Formula; Space group; System; Theory; Remark; Result
Na2Cu2SSe; Amm2; -; r2SCAN; without LO-TO splitting; highest Γ-point phonon frequency 421 cm^-1
Cd2Zn3Se3Te2; R3m; +1% biaxial strain in the (11-20) plane; r2SCAN; -; out-of-plane strain normal to (11-20) -0.813 %
Ga2In2Ba; I4/mmm, tetragonal; +3.6% (110) biaxial strain, out-of-plane dimension fixed; PBEsol; -; theoretical energy gap 0.00 eV
Na3HF2; Immm, orthorhombic; -; G0W0+BSE; -; "binding energy E_b of the lowest-energy direct exciton 1.965 eV; E_X (lowest bright state) 7.391 eV; n at 589 nm including e–h interaction 1.468"
SrCdO2; P3121; -; r2SCAN; -; "density 5.380 g/cc; average distance from each atom to its closest neighbor 2.216 Å; a 5.950 Å; lattice parameter c 7.008 Å; mean bond length between the Cd site and its 4 nearest neighbours 2.188 Å"
Ag2ZnSiTe4; I-42m; -; rev-vdW-DF2; -; ΔH_f -0.07 eV/atom
SrZn2Cl4F2; C2/m; -; PBEsol; -; "G_Hill 12.15 GPa; Young's modulus E in the Hill approximation 33.01 GPa; highest Γ-point phonon frequency of the simulation cell 378.4 cm^-1; Poisson's ratio (Voigt–Reuss–Hill average) 0.358; aggregate compressional wave velocity V_P 3.983 km/s; transverse acoustic velocity v_T in polycrystalline form 1.873 km/s"
ZnNiV2Ti2; I-4m2, tetragonal; -; LDA; doubtful: it includes the strain energy of another functional's geometry; mixing energy relative to Ti4NiZn and V4NiZn in the P4/mmm structure 85.77 meV atom⁻¹